With r2SCAN meta-GGA, we obtain for ZrNi2P2 [I4/mmm] a net magnetic moment of 0.0 μB/atom.
With r2SCAN meta-GGA, we obtain for NdPtPb [P-62m] (remark: 4f moments left out) a net magnetic moment of 0.0 μB/atom.
With r2SCAN meta-GGA, we obtain for Ca12Si3O16(OH)4 [P21212] a net magnetic moment of 0.0 μB/atom.
With r2SCAN meta-GGA, we obtain for AlB2 [P6/mmm] a net magnetic moment of 0.0 μB/atom.
Calculations on SnP [P-3m1] with r2SCAN+rVV10 yield a net magnetic moment of 0.0 μB/atom.
Calculations on Cs3NbS4 [Pnma] with HSE06 hybrid DFT yield a net magnetic moment of 0.0 μB/atom.
With DFT (PBEsol), we obtain for Zr6Au3C4 [R-3m] a net magnetic moment of 0.0 μB/atom.
Calculations on Hf6Pb3C4 [P-6m2] with r2SCAN meta-GGA yield a net magnetic moment of 0.0 μB/atom.
With r2SCAN meta-GGA, we obtain for LaFe2Ge2 [I4/mmm] a net magnetic moment of 1.1 μB/atom.
Calculations on TlTa6W2Si8N20 [P-6m2] with DFT (PBEsol) yield a net magnetic moment of 0.0 μB/atom.
With r2SCAN meta-GGA, we obtain for MgCr3N4 [P21/m] a net magnetic moment of 0.0 μB/atom.
With r2SCAN meta-GGA, we obtain for AgSnF6 [P-1] a net magnetic moment of 0.0 μB/atom.
Calculations on SrNi2Al3 [Cmcm] with r2SCAN meta-GGA yield a net magnetic moment of 0.0 μB/atom.
With r2SCAN+rVV10, we obtain for Ac2CoSi [R3m] (remark: the magnetic order is undecided) a net magnetic moment of 0.2 μB/atom.
With r2SCAN+rVV10, we obtain for SiH2S [Amm2] a net magnetic moment of 0.0 μB/atom.
Calculations on TlMgF3 [Pm-3m] with r2SCAN meta-GGA yield a net magnetic moment of 0.0 μB/atom.
Calculations on CaN7 [R-3m] with r2SCAN meta-GGA yield a net magnetic moment of 0.0 μB/atom.
With r2SCAN meta-GGA, we obtain for LuPaO4 [R-3m] a net magnetic moment of 0.0 μB/atom.
Calculations on La4Cu2O4(SO4)Se2 [Ccce] with HSEsol yield a net magnetic moment of 0.0 μB/atom.
Calculations on TiTa2ON4 [Cmcm] with HSE06 hybrid DFT yield a net magnetic moment of 0.0 μB/atom.
With r2SCAN meta-GGA, we obtain for Ag7MnO12 [F-43m] a net magnetic moment of 0.0 μB/atom.
Calculations on RbKHf6Ti9C12O6 [P-31m] with r2SCAN meta-GGA yield a net magnetic moment of 0.0 μB/atom.
Calculations on SrSmMnO4 [I4mm] with r2SCAN+U (remark: 4f moments left out; the magnetic order is undecided) yield a net magnetic moment of 0.6 μB/atom.
With r2SCAN+D4, we obtain for Al2SiS2 [P-3m1] a net magnetic moment of 0.0 μB/atom.